free-standing (112)-oriented anatase TiO₂ film (I41/amd, 6 cation layers thick), after adsorption of 3 H₂O per 29 Å² on each of the two surfaces
functional: r²SCAN+rVV10
remark: not checked against measurements; some molecules are loosely bound and turn easily; sensitive to the arrangement of H; the k-mesh can miss a band edge
χ (bulk CBM, two-surface average): 4.53 eV

free-standing (100) slab of tetragonal (P42/nmc) Hf₀.₅Zr₀.₅O₂ with 8 cation layers, indexed using lattice parameters 3.6, 3.6 and 5.2 Å, Hf planes alternating with Zr planes, 3 exchange(s) of type O → 2 F per 37 Å² on each of the two surfaces
functional: r²SCAN+rVV10
remark: not checked against measurements; it may have no barrier to the lower form; only metastable; the k-mesh can miss a band edge
electron affinity (E_vac − bulk E_C), higher-E_vac face: 5.14 eV
electron affinity measured from the bulk E_C to the lower of the two surface vacuum levels: 4.48 eV

a free-standing (100) film of 6 cation layers cut from antipolar orthorhombic (Pbca) ZrO2, indexed on a 10.1 × 5.3 × 5.1 Å cell, with 1 × (3 O replaced by 2 N) on each face per 27 Å² cell
functional: r²SCAN+rVV10
remark: not checked against measurements; the k-mesh can miss a band edge
χ (bulk CBM, two-surface average): 1.77 eV

polar o-HfO₂ (100) (bulk Pmn2_1, free-standing slab, 5 cation layers), indices defined for lattice constants 3.4, 5.1, 3.8 Å, nothing adsorbed
functional: one-shot HSE06 on r²SCAN+rVV10 orbitals and geometries
remark: not checked against measurements; the k-mesh can miss a band edge
χ (bulk CBM, two-surface average): 0.88 eV

a free-standing (110) film of 9 cation layers cut from rock salt (Fm-3m) MgO, bare
functional: one-shot HSE06 on r²SCAN+rVV10 orbitals and geometries
remark: not checked against measurements; the k-mesh can miss a band edge
χ (bulk CBM, two-surface average): -0.02 eV

free-standing wurtzite (P6_3mc) ZnO(101̄0) slab with 6 cation layers, 2×1 supercell, 2 NH₃ adsorbed on each surface per 34 Å² cell
functional: one-shot HSE06 on r²SCAN+rVV10 orbitals and geometries
remark: not checked against measurements; sensitive to the arrangement of H; the k-mesh can miss a band edge
χ (bulk CBM, two-surface average): 3.01 eV